DFT results

DFT (PBEsol) gives NaZn4As3 (R-3m) (-1.6% uniaxial strain along [11-20]) a calculated bandgap energy of 0.00 eV.